Computed values

With r²SCAN+rVV10, we obtain for RbCaLaBr6 (P-31c) a volume of 38.9 Å³/atom. Calculations on MnNiRhGe (I-4m2) with r2SCAN yield a mean Bader basin volume (Mn) of 10.1 Å³, a mean Bader basin volume (Ni) of 11.7 Å³, a mean Bader basin volume (Rh) of 16.2 Å³ and a mean Bader basin volume (Ge) of 13.7 Å³. With r2SCAN, we obtain for Sc12In3Sn (P4/mmm) a shear modulus of 41.3 GPa, a Young's modulus of 103 GPa, a Poisson ratio of 0.24, a density of 4.50 g/cm³, a hydrostatic bulk modulus of 66.6 GPa and a universal anisotropy index of 0.41. Calculations on CrNbSe4S (P21/m) with r²SCAN+rVV10 yield a site moments (Cr) of 2.77 μB and a site moments (Nb) of 0.08 μB. Calculations on Ti2WAl (P4/mmm) with r2SCAN yield a bulk modulus of 153 GPa. Calculations on KFe(SeO4)2 (C2/m) with r²SCAN+U yield a mean Bader basin volume (K) of 20.3 Å³, a mean Bader basin volume (Fe) of 7.5 Å³, a mean Bader basin volume (Se) of 8.4 Å³ and a mean Bader basin volume (O) of 16.2 Å³. Calculations on Ca5Pd (Pmma) with r2SCAN yield a nearest neighbours (Ca–Pd) of 3.02 Å. Calculations on BaGeRuO5 (C2/c) with HSE06 yield a calculated band gap of 2.06 eV. With r²SCAN + spin-orbit coupling, we obtain for tin monosulfide (SnS) (Cmc21) a valence spin splitting of 1 meV, a conduction spin splitting of 0.00 meV and a conduction spin splitting coefficient α of 0.05 eV Å. With r2SCAN, we obtain for MgRhSi3 (Imm2) a resistivity times mean free path along worst axis of 24.9 ×10⁻¹⁶ Ω m². With HSE06, we obtain for Ag5SF5 (C2/m) a calculated band gap of 0.00 eV. Calculations on 2H-silicon carbide (P63mc) with r2SCAN yield a field gradient Vzz (Si) of 0.34 ×10²¹ V/m², a field gradient's asymmetry (Si) of 0.00, a field gradient Vzz (C) of 0.20 ×10²¹ V/m² and a field gradient's asymmetry (C) of 0.00. Calculations on Er12Re5C15 (P-62m) with r2SCAN yield a states at the Fermi level per eV per atom of its element (Er 5d) of 0.27, a states at the Fermi level per eV per atom of its element (Re 5d) of 0.24 and a states at the Fermi level per eV per atom of its element (C 2p) of 0.081. Calculations on In2W3O12 (Pbcn) with r2SCAN yield a hydrostatic bulk modulus of 29.1 GPa. With r2SCAN, we obtain for LaMgNiIn3 (Pmma) a unscreened plasma energy of free electrons of 2.55 eV, a least unscreened plasma energy over polarisations of 2.44 eV, a lowest plasmon of 12.17 eV, a plasmonic quality −ε1/ε2 at 633 nm of 0.28, a sunlight absorbed by an opaque piece of 39 % and a daylight through a 10 nm film of 19 %. With r2SCAN, we obtain for La8Sn2Si (C2/m) a plasma frequency of 2.01 eV, a rms Fermi velocity of 2.22 ×10⁵ m/s, a resistivity times mean free path of 29.2 ×10⁻¹⁶ Ω m², a lowest plasma frequency of 1.89 eV, a highest plasma frequency of 2.23 eV and a resistivity times mean free path along best axis of 24.3 ×10⁻¹⁶ Ω m². With r2SCAN, we obtain for CsRb2ZnF6 (P21/c) a resistivity times mean free path along worst axis of 65.9 ×10⁻¹⁶ Ω m² and a spin polarisation of current of -100 %. Calculations on AgFe2F8 (C2/m) with r²SCAN+U yield a mean electron mass of 5.60 m_e. Calculations on ordered Cs0.5Li0.5TlBr4 (R32) with HSE06 yield a calculated least direct gap of 2.82 eV, a calculated band gap with spin-orbit coupling of 2.61 eV and a calculated least direct gap with spin-orbit coupling of 2.68 eV. Calculations on Mg3WRh4 (I4/mmm) with r2SCAN yield a shear modulus of 86.7 GPa, a Young's modulus of 221 GPa, a Poisson ratio of 0.27, a density of 9.43 g/cm³, a hydrostatic bulk modulus of 163 GPa and a universal anisotropy index of 0.10. With r2SCAN, we obtain for Ni2GaP (P21/c) a plasma frequency of 3.91 eV, a rms Fermi velocity of 4.78 ×10⁵ m/s, a resistivity times mean free path of 16.2 ×10⁻¹⁶ Ω m², a lowest plasma frequency of 3.55 eV, a highest plasma frequency of 4.52 eV and a resistivity times mean free path along best axis of 11.9 ×10⁻¹⁶ Ω m². Calculations on C12H15ClO3 (P-1) with r²SCAN+rVV10 yield a mean Bader basin volume (C) of 9.0 Å³, a mean Bader basin volume (H) of 5.9 Å³, a mean Bader basin volume (O) of 15.2 Å³ and a mean Bader basin volume (Cl) of 29.5 Å³. Calculations on Mg8Au2Al (Imm2) with r2SCAN yield an interband ε2 (0.5 eV) of 94, an interband ε2 (0.75 eV) of 39, an interband ε2 (1 eV) of 21, an interband ε2 (1.25 eV) of 21, an interband ε2 (1.5 eV) of 35 and an interband ε2 (2 eV) of 31. With r2SCAN, we obtain for BaPt4Al6 (P-6m2) a mean Bader charge (Ba) of 1.22 e, a mean Bader charge (Pt) of -3.07 e and a mean Bader charge (Al) of 1.84 e.